First-principles data

| Compound | Symmetry | Case | Theory | Remark | Result |
|---|---|---|---|---|---|
| SrAl12 | C2/m | Ga(Al) (site 3 of 3), 1 in 24 | HSE06 | - | substitution energy E_sub -0.06 eV |
| Ge2Si | P-3m1 | neutral Li(i), 24-atom cell, Ge-rich | AM05 | doubtful: it includes the strain energy of another functional's geometry | ΔEf 0.35 eV |
| SrPtO3 | R-3 | - | PBEsol | - | cell volume per atom 13.9 Å³ per atom |
| Ba5Al6 | P-6m2 | neutral V(Ba) (16-fold site), 33-atom cell, Al-rich | HSE06 | doubtful: it includes the strain energy of another functional's geometry | ΔEf 1.00 eV |
| ordered Ga0.5Al0.5Sb | C222 | neutral Ga(i), 24-atom cell | r²SCAN | - | displacement d_max of the most displaced host atom 0.109 Å |
| Ag3AsSe4 | P-43m | - | r²SCAN+SOC | - | density of states N(E) averaged over approximately EF ± 0.4 eV 0.381 states/eV per atom |
| SrAgBi | F-43m | - | r²SCAN | - | vL (polycrystal) 3.077 km s⁻¹; vt (polycrystal) 1.641 km s⁻¹; elastic Debye temperature θD 174.6 K |
| monoclinic FeAsO4 | P2_1/c | Co(Fe), 1 in 8 | PBEsol | not the ground state | total magnetic moment per cell 39 μB; maximum spin magnetic moment on a single atom 3.788 μB |
| Pt2Ni | I4_1/amd | (001) slab, 17.1 Å film | vdW-DF-C09 | doubtful: it includes the strain energy of another functional's geometry | surface energy 2.90 J/m^2 |
| Pb2GeBr6 | P-31m | freestanding sheet, 2 layers | HSE06 | - | electron affinity χ 3.85 eV |
| V3CoGaSe8 | R3m | - | LDA | doubtful: the average over energy may be far from the value at the Fermi level itself, and can even change the other way | density of states N(E) averaged over approximately EF ± 0.4 eV 0.619 states/eV per atom; spin polarization near EF -12.86 % |
| TaNbMoAl9 | Cm | neutral V(Al) (next to 8 Al, 2 Nb and 2 Ta), 36-atom cell | r²SCAN | - | mean radial displacement of the defect's first coordination shell (positive outward) -0.033 Å; displacement d_max of the most displaced host atom 0.104 Å |
| 1T-NbS2 | - | Ge(Nb), 1 in 9 | rVV10 | - | substitution energy E_sub 2.51 eV |
| Ta2O5 | Cmmm | Sn(Ta), 25% Sn | vdW-DF2 | doubtful | total magnetic moment per cell 0.431 μB; maximum spin magnetic moment on a single atom 0.066 μB |
| AlPS3Se | P1 | Co(Al), 1 in 6 | r²SCAN+rVV10 | - | substitution energy E_sub 2.61 eV |
| Tl2Cu2HfS4 | C2/m | - | PET-MAD-S 1.6 (machine-learned potential) | without LO-TO splitting | highest-frequency Γ mode without LO–TO splitting 321 cm^-1 |
| MgLa3Al2 | P-3m1 | (11-20) surface, 8.0 Å film | r²SCAN+D4 | - | work function φ 3.26 eV |
| La5Ag2Sb | I4/mcm | Cu(Ag), 1 in 8 | HSE06 | - | density of states N(E) averaged over approximately EF ± 0.4 eV 0.901 states/eV per atom |
| L21 VNi2Al | - | (110) slab, 8.1 Å film | LDA | - | work function φ 4.75 eV |
| InGa2P2Sb | Cm | neutral V(P) (next to 3 Ga and 1 In), 36-atom cell, from the pure elements | TM | doubtful: it includes the strain energy of another functional's geometry | ΔEf 2.56 eV |
| Ca3YHf2As6 | C2/m | - | HSE06 | - | calculated Eg 0.00 eV |
| RuPdGa2 | Fm-3m | Au(Ru), 1 in 8 | PBEsol+DMFT | - | max. long-lived d moment (PM state) 0.169 μB; max. instantaneous d moment 1.455 μB |
| TlLaInCuCl6 | R3 | - | HSE06 | doubtful: it includes the strain energy of another functional's geometry | energy relative to the composition-weighted average of TlLaIn2Cl6 and TlLaCu2Cl6 in their R3 forms 69.53 meV per atom |
| BaPt2Al2 | P4/nmm | (100) slab, 8.9 Å film | HSE03+SOC | - | work function φ 3.31 eV |